DFT results

compound, space group, system, theory, "bond distance r_In–As (bond stretched most by the load, compressive strain 0%) [Å]", "bond distance r_In–As (bond stretched most by the load, compressive strain 0.8%) [Å]", "bond distance r_In–As (bond stretched most by the load, compressive strain 2%) [Å]", "bond distance r_In–As (bond stretched most by the load, compressive strain 4%) [Å]", "bond distance r_In–As (bond stretched most by the load, compressive strain 6%) [Å]", "bond distance r_In–As (bond stretched most by the load, compressive strain 8%) [Å]"
cubic InAs, F-43m, "compressive loading in the [111] direction, uniaxial stress state", r2SCAN, 2.646, 2.644, 2.641, 2.638, 2.635, 2.634